Computed values

[vdW-DF2] TaMoCN (P63mc), P3m1 order with 25% unlike pairs (remark: doubtful: it includes the strain energy of another functional's geometry): total energy minus that of the P3m1 configuration in which 12% of pairs are unlike = 12.64 meV/atom